Simulation summary

Cd2PbSeTe2 (Cm, No. 8), (010) facet, 9.0 Å thick; HSE06; EA 3.3 eV
La2AuP2O (C2/m), (110) surface, 4.0 Å film; PBEsol; EA 2.8 eV